aminated monoclinic HfO2(001), with 3.8 bridging NH2 and 3.8 bridging OH per nm², O atom (bonded to H and O; accepting an H bond from N, donating an H bond to O) of intact adsorbed H2O2, coverage 0.95 per nm²; r2SCAN on r2SCAN+rVV10 geometries (remark: the surface is metastable, as it has a lower form; less sure, as electrons probably drifted into a level that the hole pulls down); q_Bader(O) with the core hole (hole charge included): -0.46 e; increase in the adsorbate's Bader electron population with the core hole (an overestimate of the charge transfer): 0.49